crystal  space group  system  theory  DOS near E_F (about ±0.2 eV) [states/eV per atom]
Nb₂RuPd₃Si₄  P4̄m2  at 15 GPa  MS-PBEl  0.467